Simulation summary

compound, space group, functional, result
K2NiF4-type Ba2ZrO4, -, Boltzmann equation in r2SCAN, "proportion of κL due to wave-like phonon tunnelling at 300 K (Boltzmann equation, r2SCAN) 8.38 %; anisotropy factor κ_lat(max)/κ_lat(min) at T = 300 K from the BTE with the r2SCAN meta-GGA 1.32; lowest directional κL at 300 K (r2SCAN) 2.98 W/m-K; mean relative spectral width of the phonon modes at 300 K from Boltzmann transport theory at the r²SCAN level 4.65 %; r2SCAN BTE lattice thermal conductivity at 300 K, averaged over x, y and z 3.62 W/m-K"
InAlSb2, "P-4m2, #115", Boltzmann equation in r2SCAN+rVV10, "proportion of κL due to wave-like phonon tunnelling at 300 K (Boltzmann equation, r2SCAN) 0.28 %; anisotropy factor κ_lat(max)/κ_lat(min) at T = 300 K from the BTE with the r2SCAN meta-GGA 1.26; 300 K lattice thermal conductivity (LTC) in the lowest-κ direction from r2SCAN Boltzmann transport calculations 13.75 W/m-K; r2SCAN+vdW average phonon linewidth-to-frequency ratio at 300 K 0.6 %; r2SCAN BTE lattice thermal conductivity at 300 K, averaged over x, y and z 16.18 W/m-K"
SrMg2(AsO4)2, "R-3, #148", Boltzmann equation in r2SCAN, "proportion of κL due to wave-like phonon tunnelling at 300 K (Boltzmann equation, r2SCAN) 27.92 %; anisotropy factor κ_lat(max)/κ_lat(min) at T = 300 K from the BTE with the r2SCAN meta-GGA 1.92; 300 K lattice thermal conductivity (LTC) in the lowest-κ direction from r2SCAN Boltzmann transport calculations 1.05 W/m-K; mean relative spectral width of the phonon modes at 300 K from Boltzmann transport theory at the r²SCAN level 5.30 %; r2SCAN direction-averaged lattice thermal conductivity κL at 300 K 1.69 W/m-K"
PbSb2O6-type CaSb2O6, -, Boltzmann equation in r2SCAN, "proportion of κL due to wave-like phonon tunnelling at 300 K (Boltzmann equation, r2SCAN) 1.66 %; anisotropy factor κ_lat(max)/κ_lat(min) at T = 300 K from the BTE with the r2SCAN meta-GGA 2.72; 300 K lattice thermal conductivity (LTC) in the lowest-κ direction from r2SCAN Boltzmann transport calculations 6.11 W/m-K; mean phonon Γ/ω (r2SCAN, 300 K) 0.9 %; r2SCAN direction-averaged lattice thermal conductivity κL at 300 K 13.1 W/m-K"